- bare amorphous InGaZnO4, surface Zn atom (bonded to 3 O, and to Cl of the adsorbate; 1.7 Å below the adsorbate-free surface's top heavy atom) beside intact adsorbed InCl3, coverage 0.86 per nm²: r2SCAN+rVV10 (remark: one small patch, and a learned potential made the glass) shortest bond length Zn-O 1.91 Å, longest bond length Zn-O 2.01 Å, bond length Zn-Cl (to the adsorbate) 2.28 Å
- hydroxylated wurtzite ZnO(0001) (5.6 bridging OH/nm²), surface Zn atom (bonded to 3 O, and to O of the adsorbate; 1.4 Å below the adsorbate-free surface's top heavy atom; one of 3 alike) beside the adsorbed product of the step OH* + MeSO3H → O3SMe* + H2O, coverage 0.92 per nm²: r2SCAN+rVV10 (remark: the slab has an unscreened polarization field; the product may have lower forms) shortest bond length Zn-O 1.93 Å, longest bond length Zn-O 1.97 Å, bond length Zn-O (to the adsorbate) 2.16 Å